V_O defect in the interface region of a-HfO₂ on a-Al₂O₃, at a depth of 5.5 Å in amorphous HfO₂ from interface 1 by HISS (remark: one site in one model; a lower structure may be missing; the same calculation in HSE06 missed its lab check) -> +2/0 trap level above the valence band edge of amorphous HfO₂ 5.04 eV
an O vacancy near the interface of amorphous HfO2 on amorphous SiO2 (model 2), 1.0 Å into the amorphous HfO2 from interface 1 by HISS (remark: one site in one model; a lower structure may be missing; the same calculation in HSE06 missed its lab check) -> +2/+1 trap level above the valence band edge of amorphous HfO₂ 4.37 eV